With PET-MAD-S 1.6 (machine-learned potential), we obtain for CsLuF₄ [#166] (same cell size and shape as RbLuF₄) a bulk modulus of 84 GPa. With PBEsol, we obtain for KZn₂Ga [#216] (remark: doubtful: the cell is unstable against strain in DFT) a bulk modulus of 30 GPa. Calculations on Fe2CoPt [Pmmm] with PET-OMat-S (machine-learned potential) yield a bulk modulus of 186 GPa. Calculations on MoAg [#221] with EAM (force field) (remark: doubtful: the cell is unstable against strain in DFT) yield a bulk modulus of 218 GPa. Calculations on ordered Cs₀.₅K₀.₅Cl [#166] (at p = 2 GPa) with PBEsol yield a bulk modulus of 26 GPa. Calculations on Hg₃Se₂Te [#44] with Stillinger-Weber (force field) yield a bulk modulus of 48 GPa. Calculations on WRu₂ [#227] with PET-MAD-S 1.6 (machine-learned potential) yield a bulk modulus of 312 GPa. Calculations on Ga3BAs4 [P-43m] with PBEsol+D3 yield a bulk modulus of 82 GPa. With CHGNet 0.3.0 (machine-learned potential), we obtain for Mn4ZnO8 [C2/m] a bulk modulus of 69 GPa. Calculations on Tl₅AlBi₆ [#139] with PET-OMAD-S (machine-learned potential) yield a bulk modulus of 45 GPa. With GFN1-xTB (tight binding), we obtain for zinc blende AlP [#216] a bulk modulus of 69 GPa. In the lab, AlP (F-43m) shows a bulk modulus of 95 GPa. Calculations on CdZn₂S₂Te [#44] with MACE-MPA-0 (machine-learned potential) yield a bulk modulus of 51 GPa. With PET-OMAD-S (machine-learned potential), we obtain for ordered MoGe₀.₅Si₁.₅ [#39] a bulk modulus of 194 GPa. With PET-OMat-S (machine-learned potential), we obtain for ordered Ge₀.₅Sn₀.₅S₀.₅Te₀.₅ [#123] a bulk modulus of 55 GPa. With r²SCAN, we obtain for hexagonal CdTe a bulk modulus of 40 GPa. Experiment gives CdTe (zincblende, F-43m) a bulk modulus of 44.5 GPa. Calculations on cubic WO₃ with TPSS yield a bulk modulus of 243 GPa. As measured, WO3 (P21/c) has a bulk modulus of 27 GPa. With PBEsol, we obtain for face-centered cubic Ru a bulk modulus of 344 GPa. Measurements on Ru (P63/mmc) find a bulk modulus of 316 GPa. With MACE-MPA-0 (machine-learned potential), we obtain for face-centered cubic Ag a bulk modulus of 83 GPa. As measured, it has a bulk modulus of 100.7 GPa (298 K, isothermal). With LDA, we obtain for SbTaS₄ [#187] a bulk modulus of 58 GPa. Calculations on In₂CO [#156] with SevenNet-0 (machine-learned potential) yield a bulk modulus of 109 GPa. Calculations on Zr₂RhAuSn₂ [#160] with MACE-MPA-0 (machine-learned potential) yield a bulk modulus of 117 GPa. With PBEsol, we obtain for chalcopyrite MgSiP₂ a bulk modulus of 76 GPa. With MACE-MPA-0 (machine-learned potential), we obtain for PdPtGe2 [Pmc21] a bulk modulus of 128 GPa. Calculations on Ga₂NAs [#115] (same cell size and shape as Ga₂NP) with PBEsol yield a bulk modulus of 139 GPa. Calculations on Mo₆PtAl [#200] with PET-OMat-S (machine-learned potential) yield a bulk modulus of 219 GPa. Calculations on ordered Al₀.₇₅In₀.₂₅ [#221] with r²SCAN yield a bulk modulus of 71 GPa. With r²SCAN, we obtain for fluorite-type CrH₂ (remark: not the ground state; doubtful) a bulk modulus of 87 GPa. Calculations on ordered GaP₀.₄As₀.₄Sb₀.₂ [#119] with PET-OMAD-S (machine-learned potential) yield a bulk modulus of 65 GPa. With SevenNet-0 (machine-learned potential), we obtain for ordered Sc₀.₈Ga₀.₂N [#71] (same cell size and shape as Sc₄InN₅) a bulk modulus of 168 GPa. Calculations on Fe6PtPd [P4/mmm] with EAM (force field) yield a bulk modulus of 148 GPa. With PBEsol, we obtain for ordered Si₀.₅Ge₀.₅ [#194] a bulk modulus of 84 GPa. With r²SCAN, we obtain for fcc Au a bulk modulus of 156 GPa. Experimentally, it has a bulk modulus of 172 GPa.